Formula, System, Functional, Remark, Result
N_O near the interface of the SiO₂-capped polar faces of Al₀.₂₅Ga₀.₇₅N, "5.5 Å into the amorphous SiO2 from interface 2, the N face, (000-1), of Al0.25Ga0.75N against SiO2, at a site bonded to 2 Si", HSE06, one site in one model; its depth differs with its charge; this method missed its lab check, "energy of the 0/-1 transition level relative to the valence-band edge of Al₀.₂₅Ga₀.₇₅N 2.73 eV; distance below the Al₀.₂₅Ga₀.₇₅N CBM of the Fermi level at which charge states 0 and -1 have equal formation energy 0.99 eV; thermodynamic transition level ε(0/-1) relative to the valence band maximum of amorphous SiO₂ 3.56 eV; thermodynamic transition level (0/-1), energy below the conduction band minimum of amorphous SiO₂ 3.91 eV"
Se_N at a two-Si-backed N dangling-bond site near the interface of Si₃N₄ with the polar faces of Al₀.₂₅Ga₀.₇₅N, "3.3 Å into the amorphous Si3N4 from interface 1, the metal face, (0001), of Al0.25Ga0.75N against Si3N4", HSE06, one site in one model; a metastable level; includes a wider rearrangement of the stack; this method missed its lab check, energy of the -1/-2 transition level relative to the valence-band edge of Al₀.₂₅Ga₀.₇₅N 3.71 eV
an N vacancy with added Cl near the interface of Al2O3 on Al0.25Ga0.75N(0001), "1.5 Å into the Al0.25Ga0.75N from interface 1, the Ga face, (0001), of Al0.25Ga0.75N against Al2O3", HSE06, one site in one model; a metastable level; this method missed its lab check, energy of the +2/+1 transition level relative to the valence-band edge of Al₀.₂₅Ga₀.₇₅N 3.49 eV; energy of the +1/0 transition level relative to the valence-band edge of Al₀.₂₅Ga₀.₇₅N 3.30 eV